Computed values

Formula; Symmetry; System; Functional; Ionization potential [eV]
FrLuSe2; -; film with its surfaces parallel to the (11-20) planes, ~8 Å thick, indexed on the ordered crystal's axes; DFT-r2SCAN; 4.29
LaTlI; -; nanosheet; DFT-r2SCAN; 4.12
TeSe2; R-3m; sheet, 3 layers; rev-vdW-DF2; 5.65
V2TiO5; Cmcm; (001) surface, 14.6 Å film; HSE12; 5.30